Calculated properties

Co4ZrTaSi4 [Cmmm]; DFT-HSE06; longitudinal sound speed in the polycrystalline material: 7.073 km/s; aggregate shear-wave velocity VS: 4.103 km/s; θD from elastic constants: 581.2 K